First-principles data

We ran ωB97M-V/SMD//B3LYP-D4 on Si–N bond cleavage in Si(NH2)3-NHSiH3 (silicon nitride cluster model) via acid hydrolysis with aqueous H3O⁺ (3 further explicit waters, etchant at 1 mol/L, associative path) (remark: this method missed its lab check) and found that its Gibbs energy of the reactant complex relative to the separated reactants (25 °C) is -23.3 kJ/mol, its Gibbs energy of the first transition state relative to the separated reactants (Si-O forms, 25 °C) is -4.3 kJ/mol, its Gibbs energy of the first intermediate relative to the separated reactants (adduct, 25 °C) is -20.8 kJ/mol, its Gibbs energy of the second transition state relative to the separated reactants (3 H transfers, 25 °C) is 1.2 kJ/mol, its Gibbs energy of the second intermediate relative to the separated reactants (adduct, 25 °C) is -74.0 kJ/mol and its Gibbs energy of the third transition state relative to the separated reactants (Si-O forms, 25 °C) is -21.1 kJ/mol.
We ran ωB97M-V/SMD//B3LYP-D4 on H3PO4 attack on the germanium model cluster Ge(GeH3)(OH)2-GeH3 with Ge–Ge bond rupture in aqueous solution (3 further explicit waters, etchant at 1 mol/L, associative path) (remark: this method missed its lab check) and found that its Gibbs energy of the reactant complex relative to the separated reactants (25 °C) is 8.7 kJ/mol, its Gibbs energy of the first transition state relative to the separated reactants (Ge-O forms and H transfer, 25 °C) is 124.5 kJ/mol, its Gibbs energy of the first intermediate relative to the separated reactants (adduct, 25 °C) is 105.1 kJ/mol, its Gibbs energy of the second transition state relative to the separated reactants (Ge-Ge breaks, 25 °C) is 143.1 kJ/mol, its Gibbs energy of the second intermediate relative to the separated reactants (with the bond broken and a new group on the center, 25 °C) is 124.0 kJ/mol and its Gibbs energy of the product complex relative to the separated reactants (25 °C) is -3.9 kJ/mol.
We ran r²SCAN-D4/SMD//B3LYP-D4 on the splitting of the silicon–hydrogen bond of Si(OSiH3)(SiH3)2–H (a cluster mimicking the native oxide film on silicon) by OH⁻ in water (3 further explicit waters, etchant at 1 mol/L, associative path) (remark: this method missed its lab check) and found that its Gibbs energy of the reactant complex relative to the separated reactants (25 °C) is 35.3 kJ/mol, its Gibbs energy of the intermediate relative to the separated reactants (adduct, 25 °C) is 13.0 kJ/mol, its Gibbs energy of the second transition state relative to the separated reactants (Si-H breaks and 2 H transfers, 25 °C) is 23.5 kJ/mol and its Gibbs energy of the product complex relative to the separated reactants (25 °C) is -95.3 kJ/mol.
We ran LC-ωPBE-D3(BJ)/SMD//B3LYP-D4 on the aqueous cleavage of the Ga-O bond of Ga(OH)2(H2O)-OSn(OH)3 (a cluster model of an oxide of In, Ga, Zn or Sn, such as IGZO or ITO) by HF2⁻ (3 further explicit waters, etchant at 1 mol/L, a path on which the metal first binds the new group) (remark: this method missed its lab check; includes the metal's uptake of water; the metal may hold too few waters; forms with a further bridge, which can be much lower, were left out) and found that its Gibbs energy of the reactant complex relative to the separated reactants (25 °C) is -58.6 kJ/mol, its Gibbs energy of the first transition state relative to the separated reactants (Ga-F forms and H transfer, 25 °C) is -49.7 kJ/mol, its Gibbs energy of the intermediate relative to the separated reactants (with the bond whole and a new group other than water on the metal, 25 °C) is -70.7 kJ/mol, its Gibbs energy of the second transition state relative to the separated reactants (Ga-O breaks, 25 °C) is -51.9 kJ/mol and its Gibbs energy of the product complex relative to the separated reactants (25 °C) is -77.7 kJ/mol.
When water attack in the aqueous phase that breaks the Si–Si bond of SiH2-Si on a (100)-type edge of a ten-atom silicon cage passivated with hydrogen (3 further explicit waters, in pure water, direct path with no adduct) is calculated with ωB97M-V/SMD//B3LYP-D4 (remark: this method missed its lab check), the Gibbs energy of the reactant complex relative to the separated reactants (25 °C) is 20.8 kJ/mol, the Gibbs energy of the intermediate relative to the separated reactants (with the bond broken and a new group on the center, 25 °C) is 102.1 kJ/mol, the Gibbs energy of the second transition state relative to the separated reactants (2 H transfers, 25 °C) is 105.5 kJ/mol and the Gibbs energy of the product complex relative to the separated reactants (25 °C) is -26.7 kJ/mol.
When the aqueous cleavage of the Si-N bond of Si(NH2)2-NH in the ring Si(NH2)2NH(SiH2NH) (a cluster model of silicon nitride) by F⁻ (3 further explicit waters, etchant at 1 mol/L, associative path) is calculated with DLPNO-CCSD(T)/CBS//B3LYP-D4 plus ωB97M-V/SMD solvation (remark: this method missed its lab check), the Gibbs energy of the reactant complex relative to the separated reactants (25 °C) is 36.5 kJ/mol, the Gibbs energy of the first transition state relative to the separated reactants (Si-F forms, 25 °C) is 61.9 kJ/mol, the Gibbs energy of the first intermediate relative to the separated reactants (adduct, 25 °C) is 23.0 kJ/mol, the Gibbs energy of the second transition state relative to the separated reactants (H transfer, 25 °C) is 34.2 kJ/mol, the Gibbs energy of the second intermediate relative to the separated reactants (adduct, 25 °C) is 24.8 kJ/mol and the Gibbs energy of the product complex relative to the separated reactants (25 °C) is -57.0 kJ/mol.
When the aqueous cleavage of the Ga-O bond of [Ga(OH)3-OSi(OH)3]⁻ (a cluster model of a silicate of Ga) by H2O2 (keeping its O-O bond) (3 further explicit waters, etchant at 1 mol/L, a path on which the metal first binds the new group) is calculated with PBE0-D3(BJ)/SMD//B3LYP-D4 (remark: this method missed its lab check; includes the metal's uptake of water; the metal may hold too few waters; forms with a further bridge, which can be much lower, were left out), the Gibbs energy of the reactant complex relative to the separated reactants (25 °C) is -6.3 kJ/mol, the Gibbs energy of the first transition state relative to the separated reactants (Ga-O forms and H transfer, 25 °C) is 50.3 kJ/mol, the Gibbs energy of the first intermediate relative to the separated reactants (with the bond whole and a new group other than water on the metal, 25 °C) is 0.8 kJ/mol, the Gibbs energy of the second transition state relative to the separated reactants (2 H transfers, 25 °C) is 57.6 kJ/mol, the Gibbs energy of the second intermediate relative to the separated reactants (with the bond whole and a new group other than water on the metal, 25 °C) is 36.1 kJ/mol and the Gibbs energy of the third transition state relative to the separated reactants (Ga-O breaks, 25 °C) is 40.6 kJ/mol.
When HF attack on a Si(OH)F2-OSiH3 cluster representing SiO2 with Si–O bond rupture in aqueous medium (3 further explicit waters, etchant at 1 mol/L, associative path) is calculated with DLPNO-CCSD(T)/CBS//B3LYP-D4 plus ωB97M-V/SMD solvation (remark: this method missed its lab check), the Gibbs energy of the reactant complex relative to the separated reactants (25 °C) is 24.6 kJ/mol, the Gibbs energy of the first transition state relative to the separated reactants (Si-F forms and 2 H transfers, 25 °C) is 46.0 kJ/mol, the Gibbs energy of the first intermediate relative to the separated reactants (adduct, 25 °C) is 20.9 kJ/mol, the Gibbs energy of the second intermediate relative to the separated reactants (adduct, 25 °C) is 32.2 kJ/mol, the Gibbs energy of the third transition state relative to the separated reactants (Si-O breaks, 25 °C) is 30.9 kJ/mol and the Gibbs energy of the product complex relative to the separated reactants (25 °C) is 32.3 kJ/mol.
We ran ωB97M-V/SMD//B3LYP-D4 on the aqueous cleavage of the Ge-O bond of GeH2(SiH3)-OH (a cluster model of SiGe) by HCl (3 further explicit waters, etchant at 1 mol/L, its parts already together, associative path) (remark: this method missed its lab check) and found that its Gibbs energy of the reactant complex relative to the separated reactants (25 °C) is 7.7 kJ/mol, its Gibbs energy of the first transition state relative to the separated reactants (Ge-Cl forms and 2 H transfers, 25 °C) is 23.6 kJ/mol, its Gibbs energy of the intermediate relative to the separated reactants (adduct, 25 °C) is -7.3 kJ/mol and its Gibbs energy of the product complex relative to the separated reactants (25 °C) is -9.2 kJ/mol.
We ran DLPNO-CCSD(T)/CBS//B3LYP-D4 plus ωB97M-V/SMD solvation on the aqueous cleavage of the Si-H bond of Si(OH)3-H by HF (3 further explicit waters, etchant at 1 mol/L, associative path) (remark: this method missed its lab check) and found that its Gibbs energy of the reactant complex relative to the separated reactants (25 °C) is 19.8 kJ/mol, its Gibbs energy of the first transition state relative to the separated reactants (Si-F forms and 2 H transfers, 25 °C) is 60.9 kJ/mol, its Gibbs energy of the intermediate relative to the separated reactants (adduct, 25 °C) is 57.0 kJ/mol, its Gibbs energy of the second transition state relative to the separated reactants (Si-H breaks and H transfer, 25 °C) is 77.0 kJ/mol and its Gibbs energy of the product complex relative to the separated reactants (25 °C) is -95.8 kJ/mol.
We ran PBE0-D3(BJ)/SMD//B3LYP-D4 on the oxidative reaction between the HO2⁻ ion and the Si–H bond of SiH2(GeH3)–H (model cluster for SiGe) in aqueous medium (3 further explicit waters, etchant at 1 mol/L, multistep oxidation) (remark: this method missed its lab check) and found that its Gibbs energy of the reactant complex relative to the separated reactants (25 °C) is 18.2 kJ/mol, its Gibbs energy of the first transition state relative to the separated reactants (Si-O forms, 25 °C) is 34.7 kJ/mol, its Gibbs energy of the intermediate relative to the separated reactants (adduct, 25 °C) is 13.0 kJ/mol, its Gibbs energy of the second transition state relative to the separated reactants (H-O forms, Si-H breaks, O-O breaks and H transfer, 25 °C) is 68.8 kJ/mol and its Gibbs energy of the product complex relative to the separated reactants (25 °C) is -414.8 kJ/mol.
We ran PBE0-D3(BJ)/SMD//B3LYP-D4 on Ge(SiH3)(OH)2-H + HF2⁻ (aqueous Ge-H cleavage, SiGe cluster model) (3 further explicit waters, etchant at 1 mol/L, associative path) (remark: this method missed its lab check) and found that its Gibbs energy of the reactant complex relative to the separated reactants (25 °C) is 16.5 kJ/mol, its Gibbs energy of the first transition state relative to the separated reactants (Ge-F forms and H transfer, 25 °C) is 49.9 kJ/mol, its Gibbs energy of the intermediate relative to the separated reactants (adduct, 25 °C) is 40.5 kJ/mol, its Gibbs energy of the second transition state relative to the separated reactants (Ge-H breaks and H transfer, 25 °C) is 104.9 kJ/mol and its Gibbs energy of the product complex relative to the separated reactants (25 °C) is -5.1 kJ/mol.
When the aqueous cleavage of the Ge-Ge bond of GeH(GeH3)2-GeH3 (a cluster model of germanium) by HF2⁻ (3 further explicit waters, etchant at 1 mol/L, direct path with no adduct) is calculated with PBE0-D3(BJ)/SMD//B3LYP-D4 (remark: this method missed its lab check), the Gibbs energy of the reactant complex relative to the separated reactants (25 °C) is 26.9 kJ/mol, the Gibbs energy of the transition state relative to the separated reactants (Ge-F forms, Ge-Ge breaks and H transfer, 25 °C) is 166.7 kJ/mol and the Gibbs energy of the product complex relative to the separated reactants (25 °C) is 65.7 kJ/mol.
When the aqueous cleavage of the B-N bond of B(OH)2-NHB(NH2)2 (a cluster model of boron nitride) by water (helped by H3PO4) (3 further explicit waters, etchant at 1 mol/L, associative path) is calculated with LC-ωPBE-D3(BJ)/SMD//B3LYP-D4 (remark: this method missed its lab check), the Gibbs energy of the reactant complex relative to the separated reactants (25 °C) is -4.8 kJ/mol, the Gibbs energy of the first transition state relative to the separated reactants (B-O forms, 25 °C) is 38.3 kJ/mol, the Gibbs energy of the first intermediate relative to the separated reactants (adduct, 25 °C) is 13.3 kJ/mol, the Gibbs energy of the second intermediate relative to the separated reactants (adduct, 25 °C) is -1.6 kJ/mol, the Gibbs energy of the third transition state relative to the separated reactants (B-N breaks, 25 °C) is 19.0 kJ/mol and the Gibbs energy of the product complex relative to the separated reactants (25 °C) is -29.1 kJ/mol.
When the Si-O bond-breaking reaction in wet etching of As-doped oxide (modeled as a SiF3-OAs(OH)2 cluster) by aqueous OH⁻ (3 further explicit waters, etchant at 1 mol/L, associative path) is calculated with r²SCAN-D4/SMD//B3LYP-D4 (remark: this method missed its lab check), the Gibbs energy of the reactant complex relative to the separated reactants (25 °C) is -23.7 kJ/mol, the Gibbs energy of the first transition state relative to the separated reactants (Si-O forms and H transfer, 25 °C) is -5.7 kJ/mol, the Gibbs energy of the first intermediate relative to the separated reactants (adduct, 25 °C) is -73.2 kJ/mol, the Gibbs energy of the second transition state relative to the separated reactants (Si-O forms, 25 °C) is -36.7 kJ/mol, the Gibbs energy of the second intermediate relative to the separated reactants (adduct, 25 °C) is -44.7 kJ/mol and the Gibbs energy of the third transition state relative to the separated reactants (3 H transfers, 25 °C) is -23.7 kJ/mol.
We ran r²SCAN-D4/SMD//B3LYP-D4 on Ga–As bond cleavage in Ga(OH)2(H2O)-AsH2 (GaAs cluster model) by acetic acid in aqueous solution (3 further explicit waters, etchant at 1 mol/L, a path on which the metal first binds the new group) (remark: this method missed its lab check; includes the metal's uptake of water; the metal may hold too few waters) and found that its Gibbs energy of the reactant complex relative to the separated reactants (25 °C) is -18.9 kJ/mol, its Gibbs energy of the first transition state relative to the separated reactants (3 H transfers, 25 °C) is 63.7 kJ/mol, its Gibbs energy of the first intermediate relative to the separated reactants (with the bond whole and no new group other than water on the metal, 25 °C) is 19.6 kJ/mol, its Gibbs energy of the second transition state relative to the separated reactants (Ga-O forms and H transfer, 25 °C) is 18.6 kJ/mol, its Gibbs energy of the second intermediate relative to the separated reactants (with the bond whole and a new group other than water on the metal, 25 °C) is 1.0 kJ/mol and its Gibbs energy of the product complex relative to the separated reactants (25 °C) is -8.7 kJ/mol.
When aqueous-phase scission of the silicon–oxygen bond in Si(OSiH3)(OH)F-OSiH3 (a molecular model for SiO2) by the F⁻ ion (3 further explicit waters, etchant at 1 mol/L, associative path) is calculated with LC-ωPBE-D3(BJ)/SMD//B3LYP-D4 (remark: this method missed its lab check), the Gibbs energy of the reactant complex relative to the separated reactants (25 °C) is 19.6 kJ/mol, the Gibbs energy of the first transition state relative to the separated reactants (Si-F forms, 25 °C) is 37.3 kJ/mol, the Gibbs energy of the intermediate relative to the separated reactants (adduct, 25 °C) is 9.8 kJ/mol, the Gibbs energy of the second transition state relative to the separated reactants (Si-O breaks, 25 °C) is 80.0 kJ/mol and the Gibbs energy of the product complex relative to the separated reactants (25 °C) is 22.7 kJ/mol.
We ran LC-ωPBE-D3(BJ)/SMD//B3LYP-D4 on the aqueous cleavage of the Si-N bond of Si(OH)3-N(SiH3)2 (a cluster model of silicon nitride) by HF with H3O⁺ (3 further explicit waters, etchant at 1 mol/L, its parts already together, associative path) (remark: this method missed its lab check) and found that its Gibbs energy of the reactant complex relative to the separated reactants (25 °C) is 26.9 kJ/mol, its Gibbs energy of the first transition state relative to the separated reactants (Si-F forms and 2 H transfers, 25 °C) is 57.3 kJ/mol, its Gibbs energy of the intermediate relative to the separated reactants (adduct, 25 °C) is 3.3 kJ/mol, its Gibbs energy of the second transition state relative to the separated reactants (Si-N breaks, 25 °C) is 22.1 kJ/mol and its Gibbs energy of the product complex relative to the separated reactants (25 °C) is -25.2 kJ/mol.
We ran r²SCAN-D4/SMD//B3LYP-D4 on the aqueous cleavage of the Ga-N bond of Ga(OH)2(H2O)-NH2 (a cluster model of GaN) by OH⁻ (3 further explicit waters, etchant at 1 mol/L, hydrolysis) (remark: this method missed its lab check; includes the metal's uptake of water; the metal may hold too few waters) and found that its Gibbs energy of the reactant complex relative to the separated reactants (25 °C) is -10.4 kJ/mol, its Gibbs energy of the transition state relative to the separated reactants (Ga-N breaks, 25 °C) is -1.9 kJ/mol and its Gibbs energy of the product complex relative to the separated reactants (25 °C) is -12.6 kJ/mol.
When the HF-assisted hydrolysis of the B–F bond of [B(OH)3-F]⁻ in aqueous solution (3 further explicit waters, etchant at 1 mol/L, dissociative path) is calculated with ωB97M-V/SMD//B3LYP-D4 (remark: this method missed its lab check), the Gibbs energy of the reactant complex relative to the separated reactants (25 °C) is 7.1 kJ/mol, the Gibbs energy of the first transition state relative to the separated reactants (B-F breaks and H transfer, 25 °C) is 34.8 kJ/mol, the Gibbs energy of the first intermediate relative to the separated reactants (with the bond broken and nothing in its place, 25 °C) is -2.3 kJ/mol, the Gibbs energy of the second transition state relative to the separated reactants (2 H transfers, 25 °C) is 31.3 kJ/mol, the Gibbs energy of the second intermediate relative to the separated reactants (with the bond broken and nothing in its place, 25 °C) is -3.9 kJ/mol and the Gibbs energy of the third transition state relative to the separated reactants (B-O forms, 25 °C) is 30.2 kJ/mol.
We ran ωB97M-V/C-PCM//B3LYP-D4 on the aqueous cleavage of the Si-O bond of Si(OH)-O at a bridgehead of the cage Si(OSiH2O)3SiH (a cluster model of SiO2) by H3PO4 (3 further explicit waters, etchant at 1 mol/L, associative path) (remark: this method missed its lab check) and found that its Gibbs energy of the reactant complex relative to the separated reactants (25 °C) is 20.7 kJ/mol, its Gibbs energy of the first transition state relative to the separated reactants (Si-O forms, 25 °C) is 60.5 kJ/mol, its Gibbs energy of the intermediate relative to the separated reactants (adduct, 25 °C) is 53.1 kJ/mol, its Gibbs energy of the second transition state relative to the separated reactants (Si-O breaks and H transfer, 25 °C) is 78.5 kJ/mol and its Gibbs energy of the product complex relative to the separated reactants (25 °C) is 24.2 kJ/mol.
When the wet-etch step in which aqueous H2F3⁻ breaks the Si-O bond of the SiO2 cluster model Si(OSiH3)3-OH (3 further explicit waters, etchant at 1 mol/L, associative path) is calculated with PBE0-D3(BJ)/SMD//B3LYP-D4 (remark: this method missed its lab check), the Gibbs energy of the reactant complex relative to the separated reactants (25 °C) is 23.2 kJ/mol, the Gibbs energy of the first transition state relative to the separated reactants (Si-F forms and H transfer, 25 °C) is 62.0 kJ/mol, the Gibbs energy of the intermediate relative to the separated reactants (adduct, 25 °C) is 35.5 kJ/mol, the Gibbs energy of the second transition state relative to the separated reactants (Si-O breaks, 25 °C) is 48.7 kJ/mol and the Gibbs energy of the product complex relative to the separated reactants (25 °C) is 11.2 kJ/mol.
When the aqueous cleavage of the Si-B bond of Si(OH)3-BH3⁻ (a cluster model of boron-doped silicon) by HF (3 further explicit waters, etchant at 1 mol/L, direct path with no adduct) is calculated with ωB97M-V/C-PCM//B3LYP-D4 (remark: this method missed its lab check), the Gibbs energy of the reactant complex relative to the separated reactants (25 °C) is 8.2 kJ/mol, the Gibbs energy of the first transition state relative to the separated reactants (H transfer, 25 °C) is 72.6 kJ/mol, the Gibbs energy of the intermediate relative to the separated reactants (with the bond whole, 25 °C) is 5.3 kJ/mol, the Gibbs energy of the second transition state relative to the separated reactants (Si-F forms and Si-B breaks, 25 °C) is 29.6 kJ/mol and the Gibbs energy of the product complex relative to the separated reactants (25 °C) is -113.9 kJ/mol.
When the wet-etch step in which aqueous HF2⁻ breaks the SiH(OH)-Si bond on a Si(100)-like edge of the H-capped Si10 cage (3 further explicit waters, etchant at 1 mol/L, associative path) is calculated with PBE0-D3(BJ)/SMD//B3LYP-D4 (remark: this method missed its lab check), the Gibbs energy of the reactant complex relative to the separated reactants (25 °C) is 13.6 kJ/mol, the Gibbs energy of the first transition state relative to the separated reactants (Si-F forms and 2 H transfers, 25 °C) is 59.1 kJ/mol, the Gibbs energy of the first intermediate relative to the separated reactants (adduct, 25 °C) is 42.8 kJ/mol, the Gibbs energy of the second intermediate relative to the separated reactants (with the bond broken and a new group on the center, 25 °C) is 42.5 kJ/mol, the Gibbs energy of the third transition state relative to the separated reactants (H transfer, 25 °C) is 51.4 kJ/mol and the Gibbs energy of the product complex relative to the separated reactants (25 °C) is -48.9 kJ/mol.
When Zr–O bond cleavage in Zr(OH)2F-OZr(OH)3 (a cluster model of ZrO2) by H2O2 in aqueous solution with the reagent's O–O bond left intact (3 further explicit waters, etchant at 1 mol/L, a path on which the metal first binds the new group) is calculated with PBE0-D3(BJ)/SMD//B3LYP-D4 (remark: this method missed its lab check; includes the metal's uptake of water; the metal may hold too few waters; forms with a further bridge, which can be much lower, were left out), the Gibbs energy of the reactant complex relative to the separated reactants (25 °C) is -39.5 kJ/mol, the Gibbs energy of the first intermediate relative to the separated reactants (with the bond whole and a new group other than water on the metal, 25 °C) is -40.5 kJ/mol, the Gibbs energy of the second transition state relative to the separated reactants (H transfer, 25 °C) is -38.0 kJ/mol, the Gibbs energy of the second intermediate relative to the separated reactants (with the bond whole and a new group other than water on the metal, 25 °C) is -73.0 kJ/mol, the Gibbs energy of the third transition state relative to the separated reactants (Zr-O breaks, 25 °C) is -2.7 kJ/mol and the Gibbs energy of the product complex relative to the separated reactants (25 °C) is -48.4 kJ/mol.
We ran ωB97M-V/SMD//B3LYP-D4 on the wet-etch step in which aqueous HF2⁻ breaks the SiH-Si bond at a Si(111)-like corner of the H-capped Si10 cage (3 further explicit waters, etchant at 1 mol/L, associative path) (remark: this method missed its lab check) and found that its Gibbs energy of the reactant complex relative to the separated reactants (25 °C) is 29.4 kJ/mol, its Gibbs energy of the first transition state relative to the separated reactants (Si-F forms and 2 H transfers, 25 °C) is 72.2 kJ/mol, its Gibbs energy of the intermediate relative to the separated reactants (adduct, 25 °C) is 61.7 kJ/mol, its Gibbs energy of the second transition state relative to the separated reactants (Si-Si breaks and H transfer, 25 °C) is 112.8 kJ/mol and its Gibbs energy of the product complex relative to the separated reactants (25 °C) is -43.2 kJ/mol.
We ran LC-ωPBE-D3(BJ)/SMD//B3LYP-D4 on the aqueous reaction of H2O2 with GeF3-GeH3 (a model cluster for germanium) that oxidizes the Ge–Ge bond (3 further explicit waters, etchant at 1 mol/L, multistep oxidation) (remark: this method missed its lab check) and found that its Gibbs energy of the reactant complex relative to the separated reactants (25 °C) is 29.3 kJ/mol, its Gibbs energy of the first transition state relative to the separated reactants (Ge-O forms, Ge-Ge breaks and H transfer, 25 °C) is 42.1 kJ/mol, its Gibbs energy of the first intermediate relative to the separated reactants (with the bond broken and nothing in its place, 25 °C) is 39.3 kJ/mol, its Gibbs energy of the second intermediate relative to the separated reactants (with the bond broken and nothing in its place, 25 °C) is 45.1 kJ/mol, its Gibbs energy of the third intermediate relative to the separated reactants (with the bond broken and nothing in its place, 25 °C) is 41.6 kJ/mol and its Gibbs energy of the fourth transition state relative to the separated reactants (Ge-O forms, O-O breaks and H transfer, 25 °C) is 120.6 kJ/mol.
We ran DLPNO-CCSD(T)/CBS//B3LYP-D4 plus ωB97M-V/SMD solvation on the HF-induced splitting of the Si–N bond in a water-solvated silicon nitride cluster (SiF3-N(SiH3)2) (3 further explicit waters, etchant at 1 mol/L, associative path) (remark: this method missed its lab check) and found that its Gibbs energy of the reactant complex relative to the separated reactants (25 °C) is 35.8 kJ/mol, its Gibbs energy of the first transition state relative to the separated reactants (Si-F forms and 2 H transfers, 25 °C) is 46.1 kJ/mol, its Gibbs energy of the first intermediate relative to the separated reactants (adduct, 25 °C) is 13.6 kJ/mol, its Gibbs energy of the second transition state relative to the separated reactants (H transfer, 25 °C) is 32.8 kJ/mol, its Gibbs energy of the second intermediate relative to the separated reactants (adduct, 25 °C) is 4.6 kJ/mol and its Gibbs energy of the third transition state relative to the separated reactants (Si-O forms, 25 °C) is 21.0 kJ/mol.
We ran ωB97M-V/SMD//B3LYP-D4 on the wet-etch step in which aqueous H3O⁺ breaks the Si-Cl bond of SiH2(SiH3)-Cl (a model cluster for silicon previously etched with a halogen) by acid hydrolysis (3 further explicit waters, etchant at 1 mol/L, associative path) (remark: this method missed its lab check; probably too high, as the hydronium must stay beside the bond) and found that its Gibbs energy of the reactant complex relative to the separated reactants (25 °C) is 35.5 kJ/mol, its Gibbs energy of the intermediate relative to the separated reactants (adduct, 25 °C) is 50.8 kJ/mol, its Gibbs energy of the second transition state relative to the separated reactants (Si-Cl breaks and H transfer, 25 °C) is 66.4 kJ/mol and its Gibbs energy of the product complex relative to the separated reactants (25 °C) is 58.7 kJ/mol.
When the wet-etch step in which aqueous HF2⁻ breaks the Si-O bond of the SiO2 cluster model Si(OH)3-OSi(OH)3 (3 further explicit waters, etchant at 1 mol/L, associative path) is calculated with ωB97M-V/SMD//B3LYP-D4 (remark: this method missed its lab check), the Gibbs energy of the reactant complex relative to the separated reactants (25 °C) is -8.2 kJ/mol, the Gibbs energy of the first transition state relative to the separated reactants (Si-F forms and H transfer, 25 °C) is 38.7 kJ/mol, the Gibbs energy of the first intermediate relative to the separated reactants (adduct, 25 °C) is 20.2 kJ/mol, the Gibbs energy of the second transition state relative to the separated reactants (H transfer, 25 °C) is 27.2 kJ/mol, the Gibbs energy of the second intermediate relative to the separated reactants (adduct, 25 °C) is 26.2 kJ/mol and the Gibbs energy of the third transition state relative to the separated reactants (Si-O breaks, 25 °C) is 32.6 kJ/mol.
We ran LC-ωPBE-D3(BJ)/SMD//B3LYP-D4 on the aqueous cleavage of the Si-O bond of Si(OH)3-OB(OH)3⁻ (a cluster model of borosilicate glass) by water (3 further explicit waters, in pure water, associative path) (remark: this method missed its lab check) and found that its Gibbs energy of the reactant complex relative to the separated reactants (25 °C) is -1.9 kJ/mol, its Gibbs energy of the first intermediate relative to the separated reactants (adduct, 25 °C) is 73.8 kJ/mol, its Gibbs energy of the second transition state relative to the separated reactants (2 H transfers, 25 °C) is 99.5 kJ/mol, its Gibbs energy of the second intermediate relative to the separated reactants (adduct, 25 °C) is 50.2 kJ/mol, its Gibbs energy of the third transition state relative to the separated reactants (Si-O breaks, 25 °C) is 54.6 kJ/mol and its Gibbs energy of the product complex relative to the separated reactants (25 °C) is 7.3 kJ/mol.
When the aqueous oxidation of the Si-H bond of SiH-H on an edge of a ten-atom cage cut from silicon and capped with H, as on a (100) face (a cluster model of silicon) by HO2⁻ (3 further explicit waters, etchant at 1 mol/L, multistep oxidation) is calculated with ωB97M-V/SMD//B3LYP-D4 (remark: this method missed its lab check), the Gibbs energy of the reactant complex relative to the separated reactants (25 °C) is 26.9 kJ/mol, the Gibbs energy of the first transition state relative to the separated reactants (Si-O forms, 25 °C) is 35.2 kJ/mol, the Gibbs energy of the intermediate relative to the separated reactants (adduct, 25 °C) is 11.8 kJ/mol and the Gibbs energy of the product complex relative to the separated reactants (25 °C) is -412.8 kJ/mol.